{"formula": "MgCN2", "sg": "R-3m", "case": "(10-14) surface, terminated by N over MgC, from the bulk band edges", "xc": "r²SCAN", "ionization potential [eV]": 6.3}
{"formula": "Ba(AsF6)F", "sg": "P-1", "case": "point defect O_F, Wyckoff site 2i, x = 0.13, y = 0.18, z = 0.58", "xc": "r2SCAN with HSE06 band edges", "transition level above valence band (+1/0) [eV]": 1.28, "transition level below conduction band (+1/0) [eV]": 5.10, "transition level above valence band (0/-1) [eV]": 2.66, "transition level below conduction band (0/-1) [eV]": 3.73}
{"formula": "LiCaGaN2", "sg": "P21/c", "case": "(010) surface, ending in CaGaN over LiN, from the bulk band edges", "xc": "r²SCAN", "ionization potential [eV]": 3.9}
{"formula": "TlAgS", "sg": "Pnma", "case": "(100) surface, ending in half a plane of Tl over S, from the bulk band edges", "xc": "r²SCAN", "ionization potential [eV]": 3.9}